## W (space group Im-3m), Y on W's site at the 1/2⟨111⟩ screw dislocation, Burgers vector 1/2⟨111⟩, line along ⟨111⟩, one defect per 8.2 Å of line
DFT (PBEsol) results
distance from Y to its nearest atom (in the bulk): 2.79 Å
Löwdin charge of Y (in the bulk): -0.44 e

## F_O defect in a-Ga-Zn-O (Ga/Zn = 1/2), O site, d(O–Ga) = 1.86, 1.87 Å and d(O–Zn) = 2.00 Å in the pristine structure, E$_{F}$ = E$_{CBM}$, chemical potentials from ½F$_{2}$ and ½O$_{2}$
HSE06 hybrid DFT results
remark: a learned potential made the glass; not checked against measurements; one site in one model; includes a lasting rearrangement of the glass
formation energy (charge -1): 0.58 eV

## 3C-SiC (space group F-43m), Er on C's site, with chemical potentials relative to the elements of 0 eV for Er and 0 eV for C
r2SCAN with HSE06 band edges results
remark: not converged with the cell's size; an unsure finite-size correction; the guest's 4f shell is frozen; not checked against measurements
formation energy with Fermi level at valence band top (charge +4): 5.11 eV
formation energy with Fermi level at valence band top (charge +3): 5.48 eV

## zincblende InP (space group F-43m, no. 216), sodium dopant on an indium site, defects of charge -2 at 1 × 10²⁰ cm⁻³, no scattering by free electrons or holes
PBEsol (partly with r2SCAN force constants) + T-matrix and Boltzmann transport results
remark: the same calculation in r2SCAN missed its lab check on dopants that give free carriers; the defect's scattering is probably a little low
mean phonon-defect scattering rate (0.5 THz): 0.33 ns⁻¹
mean phonon-defect scattering rate (1 THz): 12 ns⁻¹
mean phonon-defect scattering rate (1.5 THz): 110 ns⁻¹
mean phonon-defect scattering rate (2 THz): 59 ns⁻¹
mean phonon-defect scattering rate (3 THz): 18 ns⁻¹

## dissociative electron capture by V(OH)$_{2}$ in the gas phase giving V(OH) + OH⁻
r2SCAN-D4//ωB97X-D3(BJ) results
remark: not checked against measurements
thermochemical threshold energy at 0 K: 3.44 eV

## a-SiO$_{2}$ slab with 4.1 surface OH per nm², HfCl4 adsorbed on a full inhibitor layer of methanesulfonic acid (bound by MeSO3H + OH* → CH3SO3* + H2O; 3.4 per nm²), 1.45 nm² of surface per supercell
transition-state theory on HSE06-D3(BJ)//r2SCAN+rVV10 results
remark: not checked against measurements; one patch of a glass that a learned potential made; the slab has a lower form; with estimated vibrations
Arrhenius activation energy of molecular desorption (250 °C): 1.35 eV
log10 of the rate constant of molecular desorption in s⁻¹ (150 °C): 2.7
log10 of the rate constant of molecular desorption in s⁻¹ (250 °C): 5.8
log10 of the rate constant of molecular desorption in s⁻¹ (350 °C): 7.8

## splitting of Al(C$_{2}$H$_{5}$)$_{3}$* into Al(C$_{2}$H$_{5}$)$_{2}$* and C$_{2}$H$_{5}$* on the aluminum-terminated (001) face of theta-CuAl$_{2}$ already bearing 2.2 acetylacetonate groups per square nanometer, 1.83 nm² cell, acac: acetylacetonate
r2SCAN+rVV10//rev-vdW-DF2 results
remark: the same calculation in rev-vdW-DF2 missed its lab check on clean surfaces' barriers; the layer has a lower arrangement that the search missed; the surface itself rearranges; the layer rearranges into a higher form than its reference, and a lower one may exist; only an estimate, as no saddle converged
energy of the transition state relative to the gas-phase reactant: -0.47 eV

## interstitial O in amorphous Ga-Zn oxide (Ga:Zn = 5:1), at a site where it rests at charge 0 as a peroxide ion, with O bonded to Ga at 1.90 Å, Ga at 2.23 Å, Zn at 2.36 Å, and O bonded to Ga at 1.96 Å, Ga at 2.08 Å
r2SCAN meta-GGA results
remark: a learned potential made the glass; not checked against measurements, and a related check on crystals missed; a single hole may be bound too weakly; one site in one model
effective correlation energy U: -0.29 eV

## gaseous Fe(CO)5, name: pentacarbonyliron
ωB97X-D3(BJ) results
Hirshfeld charge on the Fe atom: -0.07 e
least positive Hirshfeld charge on one carbonyl ligand: -0.01 e
most positive Hirshfeld charge on one carbonyl ligand: 0.05 e

## clean TiN (100) facet, reaction pyrrole → C4H4N* + H* (by C-H scission, with the H going to the surface's N), 1.16 nm² of surface per supercell
r2SCAN+rVV10 results
remark: its electronic state is in doubt
Bader charge of the reacting Ti atom at the transition state: 1.89 e
Bader charge of the reacting N atom at the transition state: -1.74 e
Bader charge of the reacting C atom at the transition state: 0.00 e
Bader charge of the reacting H atom at the transition state: 0.35 e

## TiSi (space group Pnma, no. 62), interstitial silicon, most stable open-site configuration found, dumbbells excluded
PBEsol + dilute-defect thermodynamics results
remark: not checked against measurements
effective (Arrhenius) formation energy at 300 °C (stoichiometric crystal): 4.16 eV
effective (Arrhenius) formation energy at 300 °C (0.2 at.% excess Si): 2.48 eV
effective (Arrhenius) formation energy at 300 °C (0.2 at.% excess Ti): 5.83 eV

## zincblende GaAs (space group F-43m, no. 216), silicon dopant on an arsenic site, energetically preferred configuration in each charge state
r2SCAN meta-GGA results
isotropic principal value of the elastic dipole (positive if it expands the crystal) (charge -1, Fermi level at the valence band top): -0.5 eV

## I transfer from adsorbed SiBrI$_{2}$ to the Si/Ti-terminated C54-TiSi$_{2}$(131) surface (unit cell with a < b < c) to give SiBrI* and I*
RPBE//rev-vdW-DF2 results
remark: not checked against measurements; a bond is so stretched that an adsorbate may be little more than its pieces
reaction energy (each species adsorbed separately): -1.17 eV

## lanthanum-doped Hf$_{0.5}$Zr$_{0.5}$O$_{2}$ in the polar Pca2_1 phase, La on 6.25% of cation sites with compensating V_O on 1.56% of O sites, (001) film, -3% epitaxial strain, one Hf$_{15}$Zr$_{15}$La$_{2}$O$_{63}$ SQS supercell
DFT (PBEsol) results
remark: not checked against measurements
lattice constant a: 5.113 Å
lattice constant b: 4.908 Å
lattice constant c: 5.218 Å

## the gas-phase dissociation GeCpCl3 → GeCl3 + Cp
r2SCAN-D4//ωB97X-D3(BJ) results
remark: not checked against measurements
bond dissociation energy at 0 K: 2.31 eV

## bare germanium (100) with p(2×2) dimer buckling, recoil ejection of Ge from the surface, kick along the outward normal to the Ge atom, which has 4 Ge-Ge bonds to the surface and lies 1.62 Å below the highest atom, 1.28 nm² cell at 0 K, one trajectory after a recoil of 9.06 eV
r2SCAN molecular dynamics results
rise of the Ge (at 10.46 fs): 0.50 Å
rise of the Ge (at 22.62 fs): 1.04 Å
rise of the Ge (at 36.17 fs): 1.56 Å
rise of the Ge (at 50.72 fs): 2.07 Å
rise of the Ge (at 66.25 fs): 2.57 Å
rise of the Ge (at 83.35 fs): 3.07 Å

## C-type Y$_{2}$O$_{3}$, vacant oxygen site, overall spin moment 1 μB when the defect charge is +1, 0 μB when it is 0
r2SCAN meta-GGA results
remark: the host also self-traps holes; such values missed their lab check
emission width at 0 K (hole capture at charge 0): 0.46 eV

## 2H-MoS2 (P63/mmc) with Ta on 2% of the Mo sites (3.7×10²⁰ cm⁻³), bulk layered crystal, periodic array of neutral dopants, at the undoped r2SCAN+rVV10 lattice, no spin-orbit coupling
TASK on r2SCAN+rVV10 geometries results
remark: not checked against measurements
Fermi level below the valence band edge (undoped host with as many holes in rigid bands): 0.252 eV
density of states at the Fermi level (undoped host with as many holes in rigid bands): 2.2e+21 per eV per cm³

## proton bound to O at the 180° domain wall on (11-20) in R3c LiNbO3, on the Y wall with the defect in charge state +1 at (0.625, 0.875, 0.25) of the paraelectric parent's rhombohedral cell, one defect every 82 Å² of wall
HSE06 on r2SCAN+rVV10 geometries results
remark: not checked against measurements
barrier for the same area of wall without the defect: 0.219 eV

## single F-for-O substitution in amorphous-phase Ga$_{2}$O$_{3}$, O site originally coordinated by three Ga atoms at 1.83, 1.91 and 1.92 Å
r2SCAN meta-GGA results
remark: a learned potential made the glass; not checked against measurements; one site in one model
reaction energy of filling the O vacancy (negative if favourable) (from ½F2, charge 0 when empty and +1 when filled, Fermi level at the conduction band minimum): -3.94 eV
reaction energy of filling the O vacancy (negative if favourable) (from ½F2, charge +2 when empty and +1 when filled, Fermi level at the conduction band minimum): -4.73 eV

## single gas-phase pair of neutral P and Bi atoms, lowest-energy state found, with respect to the isolated atoms
scalar-relativistic MP2 results
remark: not checked against measurements; lacks spin-orbit coupling, which matters here
interaction energy (1.6 Å apart): 10.57 eV
interaction energy (1.8 Å apart): 1.788 eV
interaction energy (2 Å apart): -1.936 eV
interaction energy (2.2 Å apart): -3.159 eV

## the fourth transition state in the aqueous cleavage of the Ge-Sn bond of Ge(OH)3-SnH3 (a cluster model of GeSn) by HF2⁻, 3 further explicit waters, etchant at 1 mol/L, associative path; at this point: 2 H transfers
B3LYP-D4/C-PCM results
Ge-Sn distance (bond to the leaving group): 5.361 Å
magnitude of the imaginary frequency: 1305 cm-1

## H transfer to the surface, SiH$_{3}$OC(CH$_{3}$)(CHC(CH$_{3}$)(O))* → SiH$_{2}$OC(CH$_{3}$)(CHC(CH$_{3}$)(O))* + H*, on Ni/Si-terminated NiSi(111)
harmonic transition-state theory on r2SCAN+rVV10//rev-vdW-DF2 results
remark: the same calculation in rev-vdW-DF2 missed its lab check on barriers; the barrier may be too low, as DFT didn't follow the whole path
log10 of the backward rate constant in s⁻¹ (300 °C, per site at unit coverages): 0.8
log10 of the reaction probability per collision from the gas (300 °C): 0.0

## amorphous In$_{2}$O$_{3}$, In atom (bonded to 5 O; 3.48 Å from the defect) at an O vacancy holding two H (charge 0; as two H on metals; the missing O was bonded to 4 In; nearest metals In at 2.0 Å, In at 2.1 Å, In at 2.9 Å, In at 3.2 Å and In at 3.6 Å)
r2SCAN meta-GGA results
remark: not checked against measurements; a learned potential made the glass; the structure isn't a minimum in HSE06; with the core hole its sign may differ
initial-state In 1s binding-energy shift (relative to its element's mean in the defect-free film): 0.04 eV
initial-state In 1s binding-energy shift (relative to the same atom without the defect): -0.09 eV